Calculations on Sr$_2$Ag$_3$Ge [Pmm2] with r2SCAN yield an elastic constant (C44) of 18.0 GPa, an elastic constant (C55) of 21.7 GPa and an elastic constant (C66) of 19.4 GPa.